LAK on r²SCAN geometries gives a Zn atom (bonded to 4 O; 2.64 Å from the defect) at interstitial H (charge -1; as a hydroxyl; nearest metals Ga at 2.5 Å, Ga at 2.5 Å, Zn at 2.6 Å, Zn at 3.0 Å and In at 3.3 Å) in amorphous InGaZnO4 (remark: such values missed their lab check; a learned potential made the glass; it may ionize in a larger cell; metals trap two of the electrons, and in HSE06 such forms are almost never as stable as charge +1; includes a lasting rearrangement of the glass) a quadrupole coupling C_Q of ⁶⁷Zn of 21.6 MHz.
r²SCAN predicts that an O vacancy with one extra F atom near the interface between (001)-oriented bixbyite In2O3 and an amorphous Al2O3 overlayer (depth into In2O3 (bixbyite) from interface 1: 2.4 Å) (remark: one site in one model; not checked against measurements) has a binding energy (positive if bound) relative to a free F atom (charge +1 before and after) of 6.08 eV, a binding energy (positive if bound) relative to a free F atom (Fermi level at the VBM of bixbyite In2O3) of 4.02 eV, a binding energy (positive if bound) relative to a free F atom (Fermi level at mid-gap of bixbyite In2O3) of 4.86 eV and a binding energy (positive if bound) relative to a free F atom (Fermi level at the CBM of bixbyite In2O3) of 5.69 eV.
transition-state theory on r²SCAN+rVV10 predicts that a single W adatom on the Mo(110) surface whose outermost layer is one-quarter Ni (remark: not checked against measurements; the added element's arrangement is assumed; the prefactor is assumed, and may be tenfold off) has a rate per path of exchange with a surface atom (25 °C) of 8.3e-08 s⁻¹, a rate per path of exchange with a surface atom (100 °C) of 0.00068 s⁻¹, a rate per path of exchange with a surface atom (250 °C) of 20 s⁻¹ and a rate per path of exchange with a surface atom (400 °C) of 5900 s⁻¹.
r²SCAN gives an O atom (bonded to 3 In; to 3 In and 1 Ga without the defect; 3.58 Å from the defect) at an O vacancy (charge +2; the missing O was bonded to 2 In, 1 Ga and 1 Zn; nearest metals Zn at 1.9 Å, Ga at 2.0 Å, In at 2.4 Å, In at 2.6 Å and Ga at 3.3 Å) in amorphous 2:1:2 indium-gallium-zinc oxide (remark: not checked against measurements; a learned potential made the glass; without the cell's charged background, about 0.2 eV higher per unit of positive charge; with the core hole its sign may differ) an initial-state O 1s binding-energy shift (relative to its element's mean in the defect-free film) of 0.03 eV and an initial-state O 1s binding-energy shift (relative to the same atom without the defect) of -0.04 eV.
optB88-vdW//rev-vdW-DF2 gives the reaction Ru(dmbd)(CO)2* → Ru(dmbd)(CO)* + CO* on Ru(10-11) (dmbd: 2,3-dimethylbutadiene) (remark: this method puts whole depositions too far uphill) a reaction energy (each species adsorbed separately) of -0.35 eV.
ωB97X-D3(BJ) predicts that gaseous InCl3(PH3)⁻ (doublet, in loosely held pieces, anion of: trichloro(phosphine)indium) has a Hirshfeld charge on the In atom of 0.26 e, a least positive Hirshfeld charge on one Cl atom of -0.41 e, a most positive Hirshfeld charge on one Cl atom of -0.38 e, a Hirshfeld spin population on the In atom of 0.68, a lowest Hirshfeld spin population on one Cl atom of 0.10 and a highest Hirshfeld spin population on one Cl atom of 0.11.
r²SCAN+rVV10 predicts that the reaction C5HF6O2* + H2O → Hhfac + OH* at a full inhibitor layer of hexafluoroacetylacetone (enol) (bound by Hhfac → C5HO2F6* + ½ H2; 2.7 per nm²) on pristine Cu(111) (1.48 nm² supercell) (remark: this method missed its lab check on layers' densities and losses) has a transition-state energy (relative to the separated reactants) of 0.13 eV, a reaction energy (from the separated reactants to the adsorbed products) of 0.04 eV, a reaction energy (from the separated reactants to the separated products) of 0.79 eV and a desorption energy of the gaseous product of 0.74 eV.
r²SCAN-D4//ωB97X-D3(BJ) predicts that the gas-phase dissociative electron attachment e⁻ + SnMe3 → SnMe2⁻ + CH3 (remark: not checked against measurements) has a thermochemical threshold energy at 0 K of 0.72 eV.
LDA predicts that monoclinic HfO2 (space group P21/c) with 6.25% Si on the cation sublattice, the dopants stacked plane by plane in adjacent cation planes perpendicular to the c axis of the polar phase (no applied stress or strain, modeled with a Hf30Si2O64 cell) (remark: not checked against measurements) has a mean optical permittivity of 4.91.
ωB97M-V//ωB97X-D3(BJ) gives the gas-phase dissociative electron attachment e⁻ + PdS → Pd + S⁻ (remark: not checked against measurements; unsure, as CCSD(T) disagrees) a thermochemical threshold energy at 0 K of 0.19 eV.
r²SCAN predicts that cobalt silicide (CoSi2) (Fm-3m) (fluorite-type structure, in uniaxial strain normal to (110), lateral lattice held) (remark: past the first instability in r2SCAN) has a lowest phonon frequency (over a small supercell's wavevectors without the translations, negative if imaginary, at 15% tensile strain) of 1.26 THz and a lowest phonon frequency (over a small supercell's wavevectors without the translations, negative if imaginary, at 18% tensile strain) of -0.80 THz.
r²SCAN gives molybdenum silicide (MoSi2) (I4/mmm) (C11b structure, equibiaxial tension in the (100) plane, out-of-plane stress relaxed) (remark: past the first instability in r2SCAN) a lowest phonon frequency (over a small supercell's wavevectors without the translations, negative if imaginary, at 10% biaxial strain) of -1.97 THz.
r²SCAN+rVV10 gives the reaction [C2H3O2]* + MoOCl4 → Cl* + [C2H3O2]MoOCl3 at a full inhibitor layer of acetic acid (bound by AcOH + OH* → C2H3O2* + H2O; 3.4 per nm²) on amorphous SiO2 with 4.1 OH per 100 Å² of surface (1.45 nm² supercell) (remark: not checked against measurements; an unconfirmed saddle; one patch of a glass that a learned potential made; the slab has a lower form) a transition-state energy (relative to the separated reactants) of 0.74 eV and an activation barrier (from the adsorbed state) of 1.75 eV.
HSE06//r²SCAN+rVV10 gives the removal of one surface atom as H2O(g) on hydroxylated bixbyite In2O3(111) (3.4 bridging OH/nm²) after adsorption of 0.6 HCl/nm² (1.78 nm² surface cell) (remark: not checked against measurements; a rebuilt layer, which a real surface needn't reach; an upper bound) a removal energy (at the easiest site found, with any ligands taken from the surface) of 0.93 eV.
HSE06 ΔSCF on r²SCAN geometries predicts that an O atom (of a hydroxyl; neighbours Zn at 1.95 Å (which has 4 O), Zn at 1.95 Å (4 O), Zn at 2.35 Å (4 O); H at 0.970 Å; 0.97 Å from the defect) at interstitial H (charge +1; as a hydroxyl; nearest metals Zn at 2.3 Å, Zn at 2.4 Å, Zn at 2.5 Å, Zn at 2.8 Å and Zn at 3.2 Å) in amorphous Ga-Zn oxide (Ga:Zn = 1:1) (remark: a learned potential made the glass; without the cell's charged background, about 0.2 eV higher per unit of positive charge) has a core-level O 1s binding-energy shift (relative to its element's mean in the defect-free film) of 1.76 eV.
transition-state theory on ωB97M-V//r²SCAN+rVV10 predicts that the ligand transfer O* + TiF4 → O-TiF3* + F*, which hands F to a top Hf atom (originally bonded to 6 O) on bare (-111) surface of monoclinic HfO2 (1.31 nm² surface cell) (remark: not checked against measurements; a higher saddle may lie on the way; the barrier may be largely the molecule's release from another site) has a log10 of the rate constant of crossing the barrier in s⁻¹ (from the adsorbed state, 150 °C) of 9.8, a log10 of the rate constant of crossing the barrier in s⁻¹ (from the adsorbed state, 250 °C) of 10.6 and a log10 of the rate constant of crossing the barrier in s⁻¹ (from the adsorbed state, 350 °C) of 11.1.
transition-state theory on HSE06-D3(BJ)//r²SCAN+rVV10 predicts that the reaction Cl* + H* → HCl(g) (recombinative desorption; both atoms leave one Ge atom) with both atoms from the first of two neighbouring top atoms that aren't dimerised (GeH-Cl and GeH-H) on otherwise H-terminated Ge(001)-2×1 with −1.5% in-plane strain (2.48 nm² surface cell) (remark: r2SCAN+rVV10 missed its lab check on barriers) has a log10 of the rate constant of crossing the barrier in s⁻¹ (300 °C) of -3.0, a log10 of the rate constant of crossing the barrier in s⁻¹ (400 °C) of -0.5 and a log10 of the rate constant of crossing the barrier in s⁻¹ (500 °C) of 1.4.
PBEsol on r²SCAN geometries predicts that Pt at an Ti site in a-Ti42C17N41 (average over sites) (remark: not checked against measurements; a learned potential made the glass; some hops differ from the host atom's; some hops don't start from their lowest state; sites were chosen for an easy hop of the host's atom) has a binding energy to a neighbouring Ti vacancy (positive if they attract) of -0.12 eV and an activation energy of the vacancy hop relative to Ti's own (barrier difference less binding) of -0.51 eV.
scalar-relativistic r²SCAN predicts that an isolated neutral F–Na atom pair (lowest electronic state found, classical scattering, repulsive part of the potential, vs. center-of-mass energy) (remark: not checked against measurements) has a momentum-transfer cross section (at 100 eV) of 1.89 Å², a momentum-transfer cross section (at 300 eV) of 0.932 Å², a momentum-transfer cross section (at 1000 eV) of 0.407 Å² and a momentum-transfer cross section (at 3000 eV) of 0.156 Å².
r²SCAN predicts that an In atom (bonded to 5 O; to 6 O without the defect; 2.31 Å from the defect) at an O vacancy (charge 0; the missing O was bonded to 1 In and 2 Ga; nearest metals Ga at 1.5 Å, Ga at 1.6 Å, In at 2.3 Å, Zn at 3.1 Å and Ga at 3.4 Å) in amorphous 1:1:2 indium-gallium-zinc oxide (remark: such values missed their lab check, which had only other elements; a learned potential made the glass) has a quadrupole coupling C_Q of ¹¹⁵In of -290 MHz and a field-gradient asymmetry η of 0.73.
B3LYP-D4/C-PCM predicts that the intermediate that forms when the F⁻ ion cleaves the Ge–O bond of an aqueous Ge(OH)3-OGe(OH)3 cluster representing GeO2 (3 further explicit waters, etchant at 1 mol/L, associative path; at this point: adduct) has a Ge-O distance (bond to the leaving group) of 1.863 Å, a Ge-F distance (new bond) of 1.894 Å and an angle between the new bond and the bond to the leaving group of 179 degrees.
RPBE ΔSCF on r²SCAN+rVV10 geometries gives an O atom (bonded to H and C) of intact adsorbed acetic acid on bare Co(0001) surface (adsorbed at an areal density of 1.19/nm²) a core-level O 1s binding energy (from the Fermi level, calibrated to one measured line) of 533.60 eV.
PBE0-D3(BJ)/SMD//B3LYP-D4 with 12 explicit outer waters gives Ag(H2O)4+ + NH3 = Ag(NH3)(H2O)+ + 3 H2O (in water) (remark: the same calculation in ωB97M-V/SMD missed its lab check; the method's mean absolute error on like measurements is 2.2 log units) a log10 of the binding constant at 25 °C of 4.7.
HSE06 on r²SCAN geometries predicts that an O atom (bonded to 1 In and 2 Ga; 3.46 Å from the defect) at an O vacancy (charge +2; the missing O was bonded to 1 In and 2 Ga; nearest metals Ga at 1.7 Å, Ga at 1.8 Å, In at 2.1 Å, Ga at 3.0 Å and Ga at 3.2 Å) in a-InGaO (In:Ga = 1:1) (remark: such values missed their lab check; a learned potential made the glass) has a quadrupole coupling C_Q of ¹⁷O of 5.76 MHz.